Simulation summary

| compound | space group | case | functional | remark | result |
|---|---|---|---|---|---|
| chalcopyrite AgAlSe2 | - | zirconium-on-silver substitution, on 1 of 10 sublattice sites | DFT-PBEsol | doubtful: the moment doesn't fit the electron count, so bands are partly filled on this k-mesh | net spin magnetization integrated over the cell 2.139 Bohr magnetons; largest local spin magnetic moment μ_spin 1.014 Bohr magnetons |
| chalcopyrite CdSnP2 | I-42d | Re substituting for Cd, 1 in 10 | BEEF-vdW | doubtful: the moment doesn't fit the electron count, so bands are partly filled on this k-mesh | net spin magnetization integrated over the cell 0.746 Bohr magnetons; largest local spin magnetic moment μ_spin 0.219 Bohr magnetons |
| benitoite-type BaSi4O9 | - | lithium-on-silicon substitution (6-fold site), on 1 of 8 sublattice sites | TASK | - | net spin magnetization integrated over the cell 2.998 Bohr magnetons; largest local spin magnetic moment μ_spin 0.360 Bohr magnetons |
| ordered MoS1.5Te0.5 | No. 12 | neutral molybdenum-on-tellurium antisite defect, 24-atom supercell | DFT (LDA) | - | net spin magnetization integrated over the cell 2 Bohr magnetons; largest local spin magnetic moment μ_spin 2.079 Bohr magnetons |
| Li2BaSiSSe3 | No. 8 | arsenic-on-sulfur substitution, on 1 of 8 sublattice sites | r2SCAN+D3(BJ) | - | net spin magnetization integrated over the cell 1 Bohr magnetons; largest local spin magnetic moment μ_spin 0.339 Bohr magnetons |
| CdS | Cm | As substituting for S (site 4 of 6), 1 in 24 | DFT-r2SCAN | doubtful: the moment doesn't fit the electron count, so bands are partly filled on this k-mesh | net spin magnetization integrated over the cell 0.778 Bohr magnetons; largest local spin magnetic moment μ_spin 0.289 Bohr magnetons |
| Sn2TiO4 | No. 135 | zirconium-on-tin substitution, on 1 of 8 sublattice sites | DFT-PBEsol | doubtful: the moment doesn't fit the electron count, so bands are partly filled on this k-mesh | net spin magnetization integrated over the cell 1 Bohr magnetons; largest local spin magnetic moment μ_spin 0.143 Bohr magnetons |
| RbMnO6I | No. 149 | neutral vacancy on the oxygen sublattice, 27-atom supercell | DFT-PBEsol | - | net spin magnetization integrated over the cell 9 Bohr magnetons; largest local spin magnetic moment μ_spin 2.258 Bohr magnetons |
| Si2N2O | No. 36 | hydrogen-on-oxygen substitution, on 1 of 12 sublattice sites | DFT-PBEsol | - | net spin magnetization integrated over the cell 1 Bohr magnetons; largest local spin magnetic moment μ_spin 0.106 Bohr magnetons |
| Sr4IrO6 | No. 167 | niobium-on-iridium substitution, on 1 of 4 sublattice sites | DFT-PBEsol | - | net spin magnetization integrated over the cell 2 Bohr magnetons; largest local spin magnetic moment μ_spin 0.430 Bohr magnetons |
| Y2Co3AlGe4 | No. 115 | gallium-on-aluminum substitution, on 1 of 4 sublattice sites | DFT-PBEsol | doubtful | net spin magnetization integrated over the cell 0.477 Bohr magnetons |
| MgScSnN3 | No. 9 | carbon-on-nitrogen substitution (next to 1 Mg, 2 Sc and 1 Sn), on 1 of 24 sublattice sites | r2SCAN+D3(BJ)-ATM | - | net spin magnetization integrated over the cell 1 Bohr magnetons; largest local spin magnetic moment μ_spin 0.513 Bohr magnetons |